Simulation summary

HSE06 gives Ag2AuSb4 (C2/m) (+0.5% biaxial strain in the (001) plane) a calculated bandgap energy of 0.00 eV.